At the DFT-PBE level, Ca3 N1 Sb1 (Pm-3m) (remark: without LO-TO splitting) shows a highest Γ-point phonon frequency of 316 cm^-1.
According to DFT-r2SCAN, CuAu-ordered Ga2AsSb (P-4m2) (remark: without LO-TO splitting) has a highest Γ-point phonon frequency of 251 cm^-1.
According to PET-OMat-S (machine-learned potential), In4NPSb2 (R3m) (remark: without LO-TO splitting) has a highest Γ-point phonon frequency of 477 cm^-1.
According to PET-OMat-S (machine-learned potential), Cu1 Ni1 (Pm-3m) (at the lattice parameters of NiAl) (remark: without LO-TO splitting) has a highest Γ-point phonon frequency of 232 cm^-1.
According to SevenNet-0 (machine-learned potential), Ga5P4As (I-4m2) (remark: without LO-TO splitting) has a highest Γ-point phonon frequency of 326 cm^-1.
At the SevenNet-0 (machine-learned potential) level, Cs2 Ga2 O3 S1 (R-3m) (remark: without LO-TO splitting) shows a highest Γ-point phonon frequency of 819 cm^-1.
According to MS2, a free-standing 2D crystal of P (phosphorus) (biaxially strained in plane by +1.6%) (remark: without LO-TO splitting) has a highest Γ-point phonon frequency of 484 cm^-1.
According to MACE-MPA-0 (machine-learned potential), TaNbB2 (R-3m) (remark: without LO-TO splitting) has a highest Γ-point phonon frequency of 677 cm^-1.